Simulation summary

MoI* dissociation to Mo* + I* on Si-precovered (11.8 nm⁻²) Si-terminated Mo3Si(110), supercell area of 1.35 nm² by rev-vdW-DF2 (remark: this method missed its lab check on clean surfaces' barriers; the barrier may be too high, as the path starts above the reactants' lowest state; the surface itself rearranges) -> ETS(covered) − ETS(clean), both relative to the gas phase -0.77 eV
Si2H6(ads) → SiH3SiH2(ads) + H(ads) on acac-precovered (2.6 nm⁻²) Co/Si-terminated CoSi(100), 1.56 nm² cell, acac: acetylacetonate by r²SCAN+rVV10//rev-vdW-DF2 (remark: the same calculation in rev-vdW-DF2 missed its lab check on clean surfaces' barriers; the slab's lower magnetic state isn't used; the clean surface's cell may differ in width) -> ETS(covered) − ETS(clean), both relative to the gas phase 1.83 eV
decomposition of HCHO* to CH2* + O* on the (0001) surface of ruthenium precovered with ethylbenzene at 1.3 molecules per square nanometer, 1.59 nm² cell, PhEt: ethylbenzene by rev-vdW-DF2 (remark: this method missed its lab check on clean surfaces' barriers; the clean surface's cell may differ in width) -> ETS(covered) − ETS(clean), both relative to the gas phase 0.06 eV
the reaction SiH3N(CH3)2* → SiH2N(CH3)2* + H* on Ni/Si-terminated NiSi(111) precovered with 0.6 iPr-dad per nm², 1.54 nm² cell, iPr-dad: 1,4-diisopropyl-1,4-diazabutadiene by rev-vdW-DF2 (remark: this method missed its lab check on clean surfaces' barriers; the clean surface's value is doubtful; the clean surface's cell may differ in width; it binds differently on the clean surface) -> ETS(covered) − ETS(clean), both relative to the gas phase -0.08 eV
Al(CH3)3(ads) → Al(CH3)2(ads) + CH3(ads) on Al3Ta(110) (Al termination, Cl precoverage 8.6 nm⁻²), supercell area of 1.4 nm² by RPBE//rev-vdW-DF2 (remark: the layer has a lower arrangement that the search missed; the surface itself rearranges; counts from the reactant's rearranged layer; the top may be too high, as its layer is in a higher form than the reactant's; may include a further rebuilding of the surface; the clean surface was searched harder than the layer; only an estimate, as no saddle converged; it binds differently on the clean surface; the clean surface's value is doubtful) -> ETS(covered) − ETS(clean), both relative to the gas phase 1.26 eV
*IrF6 → *IrF5 + *F on NH*-precovered Ir(211), 7.3 NH* nm⁻², supercell area of 1.09 nm² by optB88-vdW//rev-vdW-DF2 (remark: the same calculation in rev-vdW-DF2 missed its lab check on clean surfaces' barriers; the layer rearranges into a higher form than its reference, and a lower one may exist; the clean surface's value is doubtful) -> ETS(covered) − ETS(clean), both relative to the gas phase 0.52 eV
oxygen transfer to the surface (WOCl4* → WCl4* + O*) on tetragonal WSi2(112) with Si termination and an initial Si adatom density of 14.5 nm⁻², supercell area of 1.24 nm² by optB88-vdW//rev-vdW-DF2 (remark: the same calculation in rev-vdW-DF2 missed its lab check on clean surfaces' barriers; the barrier may be too high, as the path starts above the reactants' lowest state; the saddle has no imaginary mode on a rigid slab; the search may have missed a lower arrangement of the layer; the clean surface was searched harder than the layer; further bonds break past the saddle) -> ETS(covered) − ETS(clean), both relative to the gas phase -0.07 eV
the reaction SiH4* + I* → SiH3* + HI* on Si-terminated TaSi2(10-12) precovered with 6.5 I per nm², 1.53 nm² cell by r²SCAN+rVV10//rev-vdW-DF2 (remark: the same calculation in rev-vdW-DF2 missed its lab check on clean surfaces' barriers; the barrier may be far too high, as the path may not begin at the reactant's lowest pose; the surface itself rearranges; the search may have missed a lower arrangement of the layer; it binds differently on the clean surface) -> ETS(covered) − ETS(clean), both relative to the gas phase 1.80 eV
surface reaction N2H4(ads) → NH2NH(ads) + H(ads) on Cp-covered Rh(211) (1.7 Cp nm⁻²), supercell area of 1.78 nm² by optB88-vdW//rev-vdW-DF2 (remark: the same calculation in rev-vdW-DF2 missed its lab check on clean surfaces' barriers; the search may have missed a lower arrangement of the layer; the clean surface's cell may differ in width) -> ETS(covered) − ETS(clean), both relative to the gas phase 0.22 eV
reaction SiH3Cl* → SiH2Cl* + H* on Si-terminated NbSi2(10-12) precovered with 3.9 N(CH3)2 per nm², supercell area of 1.53 nm² by r²SCAN+rVV10//rev-vdW-DF2 (remark: the same calculation in rev-vdW-DF2 missed its lab check on clean surfaces' barriers; the layer rearranges into a higher form than its reference, and a lower one may exist; it binds differently on the clean surface) -> ETS(covered) − ETS(clean), both relative to the gas phase 0.85 eV
reaction NiCp(NO)* → Ni(Cp)* + NO* on Si-terminated NiSi2(111) precovered with 7.8 H per nm², supercell area of 1.15 nm² by r²SCAN+rVV10//rev-vdW-DF2 (remark: the same calculation in rev-vdW-DF2 missed its lab check on clean surfaces' barriers; the layer rearranges into a higher form than its reference, and a lower one may exist; it binds differently on the clean surface) -> ETS(covered) − ETS(clean), both relative to the gas phase 1.26 eV
the reaction Ti(CH3CH(CH3)O)4* → Ti(CH3CH(CH3)O)3(CH3C(CH3)O)* + H* on Si-terminated C54-TiSi2(111) precovered with 8.8 Si per nm², 1.82 nm² cell by rev-vdW-DF2 (remark: this method missed its lab check on clean surfaces' barriers; the barrier may be too high, as the path starts above the reactants' lowest state; the search may have missed a lower arrangement of the layer; it binds differently on the clean surface) -> ETS(covered) − ETS(clean), both relative to the gas phase 0.75 eV
reaction Mo(CH2CHCH2)Cp(CO)2* → MoCp(CO)2* + CH2CHCH2* on Mo(110) precovered with 4.6 NH per nm², supercell area of 1.75 nm² by optB88-vdW//rev-vdW-DF2 (remark: the same calculation in rev-vdW-DF2 missed its lab check on clean surfaces' barriers; the barrier may be too high, as the path starts above the reactants' lowest state; the saddle has no imaginary mode on a rigid slab; the clean surface's value is doubtful) -> ETS(covered) − ETS(clean), both relative to the gas phase 0.71 eV
reaction SiCl4* → SiCl3* + Cl* on Ru/Si-terminated CsCl-type RuSi(110) precovered with 12.3 O per nm², supercell area of 0.97 nm² by optB88-vdW//rev-vdW-DF2 (remark: the same calculation in rev-vdW-DF2 missed its lab check on clean surfaces' barriers; the layer has a lower arrangement that the search missed; the surface itself rearranges; counts from the reactant's rearranged layer; the search may have missed a lower arrangement of the layer; may include a further rebuilding of the surface; only an estimate, as no saddle converged; DFT didn't follow the whole path; the clean surface's value is doubtful) -> ETS(covered) − ETS(clean), both relative to the gas phase 1.29 eV
the reaction SiH2I2* → SiH2I* + I* on Si-terminated PtSi(011) (axes b < a < c) precovered with 6.3 I per nm², 1.58 nm² cell by RPBE//rev-vdW-DF2 (remark: the barrier may be too high, as the path starts above the reactants' lowest state; the layer rearranges into a higher form than its reference, and a lower one may exist; it binds differently on the clean surface) -> ETS(covered) − ETS(clean), both relative to the gas phase 2.68 eV
reaction Co(tmeda)Cl2* → Co(tmeda)Cl* + Cl* on Si-terminated CoSi2(111) precovered with 6.1 Co per nm², 1.49 nm² cell, tmeda: tetramethylethylenediamine by rev-vdW-DF2 (remark: this method missed its lab check on clean surfaces' barriers; the saddle has no imaginary mode on a rigid slab; the clean surface was searched harder than the layer; the clean surface's value is doubtful; it binds differently on the clean surface) -> ETS(covered) − ETS(clean), both relative to the gas phase -0.31 eV
reaction Ru(chd)(CO)3* → Ru(CO)3* + chd* on Al-terminated RuAl(100) precovered with 14.9 Al per nm², 1.61 nm² cell, chd: 1,3-cyclohexadiene by r²SCAN+rVV10//rev-vdW-DF2 (remark: the same calculation in rev-vdW-DF2 missed its lab check on clean surfaces' barriers; the layer is metastable; the clean surface's value is doubtful; DFT didn't follow the whole path; it binds differently on the clean surface) -> ETS(covered) − ETS(clean), both relative to the gas phase -0.60 eV
the reaction H2* → 2 H* on Al/Sc-terminated Al3Sc(111) precovered with 16.4 Al per nm², 1.16 nm² cell by RPBE//rev-vdW-DF2 (remark: it binds differently on the clean surface) -> ETS(covered) − ETS(clean), both relative to the gas phase 0.51 eV
the reaction SiH3N(CH3)2* → N(CH3)2* + SiH3* on Si-terminated MnP-type RhSi(011) (axes b < a < c) precovered with 12.6 Si per nm², 1.58 nm² cell by optB88-vdW//rev-vdW-DF2 (remark: the same calculation in rev-vdW-DF2 missed its lab check on clean surfaces' barriers; the surface itself rearranges; the search may have missed a lower arrangement of the layer; DFT didn't follow the whole path; it binds differently on the clean surface) -> ETS(covered) − ETS(clean), both relative to the gas phase 0.58 eV
the reaction Al(CH3)2Cl* → Al(CH3)Cl* + CH3* on Al/Ir-terminated IrAl(110) precovered with 7.8 CH3 per nm², 1.02 nm² cell by RPBE//rev-vdW-DF2 (remark: the barrier may be too high, as the path starts above the reactants' lowest state; a structure isn't fully relaxed; it binds differently on the clean surface; the clean surface's value is doubtful) -> ETS(covered) − ETS(clean), both relative to the gas phase 4.31 eV
SiHCl3* → SiHCl2* + Cl* on Si-terminated tetragonal MoSi2(112) with 8.1 Cl/nm² preadsorbed, supercell area of 1.24 nm² by optB88-vdW//rev-vdW-DF2 (remark: the same calculation in rev-vdW-DF2 missed its lab check on clean surfaces' barriers; the layer has a lower arrangement that the search missed; the surface itself rearranges; the layer rearranges into a higher form than its reference, and a lower one may exist; may include a further rebuilding of the surface; it binds differently on the clean surface) -> ETS(covered) − ETS(clean), both relative to the gas phase 2.08 eV
the reaction Si2H6* → SiH3SiH2* + H* on Si-terminated IrSi(011) (axes b < a < c) precovered with 8.9 Cl per nm², 1.57 nm² cell by RPBE//rev-vdW-DF2 (remark: it binds differently on the clean surface) -> ETS(covered) − ETS(clean), both relative to the gas phase 1.37 eV